Calculated properties

[BEEF-vdW] hafnium tin oxide (Hf2Sn2O) (space group P4/mmm): lowest optical-branch frequency at the BZ center (negative for an imaginary mode) = 25.45 cm⁻¹